Calculated properties

We ran r2SCAN-D4/SMD//B3LYP-D4 with no outer waters on the aqueous conversion of [Co(CH2N5)(OH)(H2O)4]⁺ (octahedral, singlet, ligand bound by 1 ring N) to [Co(CH2N5)(OH)(H2O)3]⁺ (trigonal bipyramidal, quintet, ligand bound by 1 ring N) (balanced by liquid water; ligand, in any protonation state: 5-aminotetrazolate) (remark: not checked against measurements; a structure keeps a stray imaginary mode) and found that its standard ΔG at 25 °C is 42.0 kJ mol⁻¹. We ran ωB97M-V/SMD//B3LYP-D4 with no outer waters on the aqueous conversion of [Y(C6H4O2)2(H2O)4]⁻ (square antiprismatic, singlet, ligand bound by 4 phenolic O) to [Y(C6H4O2)2(H2O)5]⁻ (dodecahedral, singlet, ligand bound by 3 phenolic O) (balanced by liquid water; ligand, in any protonation state: catecholate) (remark: not checked against measurements) and found that its standard ΔG at 25 °C is 18.3 kJ mol⁻¹. When the aqueous conversion of [Ce(C2H6O2)(H2O)6]³⁺ (distorted square antiprismatic, doublet, ligand bound by 2 alcohol OH, protonated at coordinated alcohol O ×2) to [Ce(C2H6O2)(H2O)7]³⁺ (square antiprismatic, doublet, ligand bound by 1 alcohol OH, protonated at alcohol O and coordinated alcohol O) (balanced by liquid water; ligand, in any protonation state: ethylene glycol) is calculated with r2SCAN-D4/SMD//B3LYP-D4 with no outer waters (remark: not checked against measurements; Ce's f orbital was held fixed, which can move it by several kJ/mol), the standard ΔG at 25 °C is 8.9 kJ mol⁻¹. When the aqueous conversion of [In(C3H4N2)2(OH)(H2O)3]²⁺ (octahedral, singlet, ligand bound by 2 ring N, protonated at ring N ×2) to [In(C3H4N2)2(OH)(H2O)4]²⁺ (pentagonal bipyramidal, singlet, ligand bound by 2 ring N, protonated at ring N ×2) (balanced by liquid water; ligand, in any protonation state: imidazole) is calculated with r2SCAN-D4/SMD//B3LYP-D4 with no outer waters (remark: not checked against measurements), the standard ΔG at 25 °C is 23.0 kJ mol⁻¹. When the aqueous conversion of [La(C4H5O6)(H2O)8]²⁺ (tricapped trigonal prismatic, singlet, ligand bound by 1 carboxyl O, protonated at alcohol O ×2 and carboxyl O) to [La(C4H5O6)(H2O)7]²⁺ (square antiprismatic, singlet, ligand bound by 1 carboxyl O, protonated at alcohol O ×2 and carboxyl O) (balanced by liquid water; ligand, in any protonation state: L-tartrate) is calculated with ωB97M-V/SMD//B3LYP-D4 with 12 explicit outer waters and a learned potential's vibrations (remark: not checked against measurements; unsure by about 10 kJ/mol), the standard ΔG at 25 °C is 5.0 kJ mol⁻¹. When the aqueous conversion of [MoO(C6H4O2)(OH)(H2O)] (distorted trigonal bipyramidal, doublet, ligand bound by 2 phenolic O) to [MoO(C6H4O2)(OH)(H2O)2] (octahedral, doublet, ligand bound by 2 phenolic O) (balanced by liquid water; ligand, in any protonation state: catecholate) is calculated with r2SCAN-D4/SMD//B3LYP-D4 with no outer waters (remark: not checked against measurements), the standard ΔG at 25 °C is 3.1 kJ mol⁻¹. We ran r2SCAN-D4/SMD//B3LYP-D4 with no outer waters on the aqueous conversion of [Ba(C2H5O7P2)(H2O)6]⁻ (distorted dodecahedral, singlet, ligand bound by 2 phosphoryl O, protonated at alcohol O and phosphoryl O) to [Ba(C2H5O7P2)(H2O)5]⁻ (dodecahedral, singlet, ligand bound by 3 phosphoryl O, protonated at alcohol O and phosphoryl O) (balanced by liquid water; ligand, in any protonation state: 1-hydroxyethane-1,1-diphosphonate) (remark: not checked against measurements) and found that its standard ΔG at 25 °C is -5.2 kJ mol⁻¹. When the aqueous conversion of [Fe(C7H5O2)(H2O)5]²⁺ (octahedral, sextet, ligand bound by 1 carboxyl O) to [Fe(C7H6O2)(OH)(H2O)4]²⁺ (octahedral, sextet, ligand bound by 1 carboxyl O, protonated at carboxyl O) (balanced by liquid water; ligand, in any protonation state: benzoate) is calculated with r2SCAN-D4/SMD//B3LYP-D4 with no outer waters (remark: not checked against measurements), the standard ΔG at 25 °C is 1.3 kJ mol⁻¹. When the aqueous conversion of [Ba(HO2)(OH)(H2O)6] (distorted square antiprismatic, singlet, ligand bound by 1 OH, protonated at coordinated O) to [Ba(HO2)(OH)(H2O)5] (dodecahedral, singlet, ligand bound by 1 O and 1 OH, protonated at coordinated O) (balanced by liquid water; ligand, in any protonation state: peroxide) is calculated with ωB97M-V/SMD//B3LYP-D4 with no outer waters (remark: not checked against measurements), the standard ΔG at 25 °C is -11.0 kJ mol⁻¹. When the aqueous conversion of [Pd(C2HO4)(H2O)3]⁺ (square planar, singlet, ligand bound by 1 carboxyl O, protonated at carboxyl O) to [Pd(C2HO4)(H2O)2]⁺ (square planar, singlet, ligand bound by 2 carboxyl O, protonated at carboxyl O) (balanced by liquid water; ligand, in any protonation state: oxalate) is calculated with LC-ωPBE-D3(BJ)/SMD//B3LYP-D4 with no outer waters (remark: not checked against measurements), the standard ΔG at 25 °C is 3.9 kJ mol⁻¹. We ran r2SCAN-D4/SMD//B3LYP-D4 with no outer waters on the aqueous conversion of [Co(C2H8N2)(OH)(H2O)3]²⁺ (octahedral, singlet, ligand bound by 2 amine N) to [Co(C2H8N2)(OH)(H2O)3]²⁺ (octahedral, quintet, ligand bound by 2 amine N) (ligand, in any protonation state: ethylenediamine) (remark: not checked against measurements) and found that its standard ΔG at 25 °C is 56.3 kJ mol⁻¹. When the aqueous conversion of [Sc(C6H4O2)(H2O)4]⁺ (octahedral, singlet, ligand bound by 2 phenolic O) to [Sc(C6H4O2)(H2O)5]⁺ (pentagonal bipyramidal, singlet, ligand bound by 2 phenolic O) (balanced by liquid water; ligand, in any protonation state: catecholate) is calculated with LC-ωPBE-D3(BJ)/SMD//B3LYP-D4 with no outer waters (remark: not checked against measurements), the standard ΔG at 25 °C is 12.4 kJ mol⁻¹. When the aqueous conversion of [Ba(C5H7O2)(H2O)7]⁺ (distorted capped square antiprismatic, singlet, ligand bound by 2 carbonyl O) to [Ba(C5H7O2)(H2O)5]⁺ (pentagonal bipyramidal, singlet, ligand bound by 2 carbonyl O) (balanced by liquid water; ligand, in any protonation state: acetylacetonate) is calculated with ωB97M-V/SMD//B3LYP-D4 with no outer waters (remark: not checked against measurements), the standard ΔG at 25 °C is -5.5 kJ mol⁻¹. When the aqueous conversion of [Co(C2H5O7P2)(H2O)3] (octahedral, quintet, ligand bound by 1 alcohol O and 2 phosphoryl O, protonated at phosphoryl O ×2) to [Co(C2H5O7P2)(H2O)3] (octahedral, singlet, ligand bound by 1 alcohol O and 2 phosphoryl O, protonated at phosphoryl O ×2) (ligand, in any protonation state: 1-hydroxyethane-1,1-diphosphonate) is calculated with ωB97M-V/SMD//B3LYP-D4 with no outer waters (remark: not checked against measurements; a ligand is largely a radical, so the oxidation state is only formal), the standard ΔG at 25 °C is 8.8 kJ mol⁻¹. We ran ωB97M-V/SMD//B3LYP-D4 with no outer waters on the aqueous conversion of [RuO(C2O4)(H2O)3] (octahedral, triplet, ligand bound by 2 carboxyl O) to [Ru(C2O4)(OH)2(H2O)] (trigonal bipyramidal, singlet, ligand bound by 2 carboxyl O) (balanced by liquid water; ligand, in any protonation state: oxalate) (remark: not checked against measurements) and found that its standard ΔG at 25 °C is 25.4 kJ mol⁻¹. When the aqueous conversion of [Mn(C6H5O7)(OH)(H2O)4]²⁻ (distorted octahedral, sextet, ligand bound by 1 carboxyl O, protonated at alcohol O) to [Mn(C6H5O7)(OH)]²⁻ (tetrahedral, sextet, ligand bound by 1 alcohol OH and 2 carboxyl O, protonated at coordinated alcohol O) (balanced by liquid water; ligand, in any protonation state: citrate) is calculated with PBE0-D3(BJ)/SMD//B3LYP-D4 with no outer waters (remark: not checked against measurements), the standard ΔG at 25 °C is -37.6 kJ mol⁻¹.